At the r2SCAN+rVV10 level, a C atom (in C6H14N; bonded to 3 H and C; C-C 1.53 Å; one of 2 alike) of the adsorbed product of the step SiH3(NiPr2) → SiH3* + NiPr2* on bare AlN(10-10) (coverage 1.08 per nm²) (remark: the product may have lower forms) shows a shortest bond length C-H of 1.09 Å, a longest bond length C-H of 1.11 Å and a height above the adsorbate-free surface's top heavy atom of 2.1 Å.

At the PBEsol on HSE06 geometries level, a F–Ge defect pair (F$_\text{O}$–Ge$_\text{Zr}$) in monoclinic zirconia in P2$_1$/c, no. 14 (charge 0, spin 1/2, on the O site with 3 Zr at a mean 2.09 Å, about C1 symmetry, nucleus: F with 2 Zr at 2.10 to 2.22 Å, part of the defect, 2.48 Å from the atom with the most spin) (remark: this charge is never the stable one; in a test radical the isotropic part was over 25% off the all-electron value) shows an isotropic ¹⁹F hyperfine coupling a of 259 MHz and an axial ¹⁹F hyperfine coupling b (A∥ = a + 2b) of 39.7 MHz.

According to LAK ΔSCF on r2SCAN geometries, the nearest metal to an H on metal at an O vacancy holding two H (charge +2) in a-In–Ga–Zn–O with cation ratio In:Ga:Zn = 3:1:2 (remark: not checked against measurements; a learned potential made the glass; without the cell's charged background, about 0.2 eV higher per unit of positive charge; some sites include a lasting rearrangement of the glass) has a core-level In 3d binding-energy shift (relative to its element's mean in the defect-free film, mean over 4 sites where that is In) of 0.25 eV, a core-level In 3d binding-energy shift (relative to its element's mean in the defect-free film, lowest of 4 sites where that is In) of -0.10 eV and a core-level In 3d binding-energy shift (relative to its element's mean in the defect-free film, highest of 4 sites where that is In) of 0.53 eV.

At the r2SCAN level, cleavage through a sheet of Co on Ru sites in the (0001) plane of Ru in P63/mmc (3.95 Co per nm² or 1 per 4 primitive cells of the plane, neutral cell, cut between atomic planes 2.13 Å apart) shows a rigid separation energy (at a rigid opening of 0.25 Å) of 0.456 J/m², a rigid separation energy (at a rigid opening of 0.45 Å) of 1.151 J/m², a rigid separation energy (at a rigid opening of 0.53 Å) of 1.448 J/m², a rigid separation energy (at a rigid opening of 0.65 Å) of 1.893 J/m², a rigid separation energy (at a rigid opening of 0.9 Å) of 2.763 J/m² and a rigid separation energy (at a rigid opening of 1.4 Å) of 4.063 J/m².

According to r2SCAN+rVV10, the ligand transfer F* + GaCl3 → Cl* + GaFCl2, which hands Cl to a top La atom (originally bonded to 9 F) on LaF$_3$(0001) facet (1.33 nm² surface cell) (remark: not checked against measurements) has an energy of the most strongly bound state found (relative to the separated reactants) of -1.92 eV and a reaction energy (from the most strongly bound state found to the separated products) of 2.11 eV.

At the r2SCAN level, vacancy-mediated migration of Au in niobium disilicide in P6$_2$22, no. 180 (replacing silicon, with a silicon-site vacancy as its partner) shows a Bader charge of Au (in the lowest state) of -0.91 e, a magnetic moment of Au (in the lowest state) of 0 μB, a relaxation volume (in the lowest state) of 5.2 Å³, a shortest Au-Si distance (in the lowest state) of 2.65 Å and a shortest Au-Nb distance (in the lowest state) of 2.69 Å.

At the r2SCAN-D4//ωB97X-D3(BJ) level, the exchange reaction WOF$_4$(g) + Ga(CH$_3$)$_3$(g) → WO(CH$_3$)F$_3$(g) + Ga(CH$_3$)$_2$F(g) (remark: not checked against measurements; a lower saddle may exist) shows an activation enthalpy at 298 K (from separated reactants, singlet path) of 13.2 kJ/mol.

According to r2SCAN ΔSCF on r2SCAN+rVV10 geometries, a Hf atom (in Cl3Hf; bonded to 3 Cl, and to 3 O of the surface) of reacted HfCl4 (split into Cl3Hf (on Ga and O) and Cl (on Ga)) on clean β-Ga$_2$O$_3$(010) surface (surface coverage 0.73 nm⁻²) (remark: its lab check passed, but had no case like this; the surface is metastable, as it has a lower form; its calibration, in a metal, may not carry over; other products may be lower; less sure for a transition metal in a compound) has a core-level Hf 4f7/2 binding energy (from the vacuum level of the adsorbate-free surface, calibrated to one measured line) of 22.27 eV.